Compound & System & Theory & Remark & Result \\
\hline
As DB with three Ga back bonds near the HfO2/(110) GaAs interface & depth 1.1 Å in GaAs, interface 2 = lower (110) GaAs face meeting HfO2 & HSE06 & one site in one model; this method failed its lab check on Si and SiC & vertical level above valence band of GaAs (charge 0 to -1) 0.69 eV; relaxation energy after the vertical transition (charge 0 to -1) 0.57 eV; mass-weighted displacement ΔQ between the charge states (0/-1) 5.7 amu^½ Å \\
an As dangling bond (backed by two Ga) near the interface of Al2O3 on As-terminated GaAs(001) & 0.7 Å into the GaAs from interface 1, the upper As-terminated (001) face of GaAs against Al2O3 & HSE06 & one site in one model; a metastable level; this method failed its lab check on Si and SiC & vertical level above valence band of GaAs (charge 0 to -1) 1.26 eV; relaxation energy after the vertical transition (charge 0 to -1) 0.60 eV; vertical level above valence band of GaAs (charge -1 to 0) 0.01 eV; relaxation energy after the vertical transition (charge -1 to 0) 0.65 eV; mass-weighted displacement ΔQ between the charge states (0/-1) 6.8 amu^½ Å \\